Computed values

Mo5TiV6 (Cmmm) | DFT-r2SCAN | saturation magnetization: 0.11 T | spin polarization at E_F: -11 %
AlY2Zn3 (Imm2) | DFT-r2SCAN | Y 4d electron count per atom (filled states): 2.4 | band center ε_4d − E_F of occupied Y states: -1.74 eV | Zn 3d electron count per atom (filled states): 9.9 | band center ε_3d − E_F of occupied Zn states: -7.40 eV | Al 3p electron count per atom (filled states): 2.9 | band center ε_3p − E_F of occupied Al states: -2.20 eV
LaNiSn (P-62m) | DFT-r2SCAN | volume: 22 Å3/atom
CsRbSiTe3 (C2/m) | DFT-HSE06 | calculated E_gap: 1.7 eV
Br2Ca6FN3 (P-3m1) | DFT-r2SCAN | N 2p electron count per atom (filled states): 4.9 | N 2p-band center vs. VBM (occupied states): -0.40 eV | Br 4p electron count per atom (filled states): 5.7 | Br 4p-band center vs. VBM (occupied states): -3.90 eV | F 2p electron count per atom (filled states): 5.8 | F 2p-band center vs. VBM (occupied states): -5.98 eV
ScIrSi (Pnma) | DFT-r2SCAN | interband ε_2 averaged over 800–2500 nm: 19
Na4PdGeO6 (C2) | r2SCAN shifted to the HSE06 gap | threshold energy for direct absorption of 1 per micrometer: 3.41 eV | calculated absorption onset relative to the band gap: 0.09 eV | threshold energy for direct absorption of 10 per micrometer: 3.58 eV | coefficient of direct absorption for 589 nm light: 0.00 per μm | maximum theoretical PV efficiency for a 0.5-micrometer-thick absorber (direct absorption only): 1.6 %
NPd2Ta4 (Fd-3m) | DFT-r2SCAN | volume: 15 Å3/atom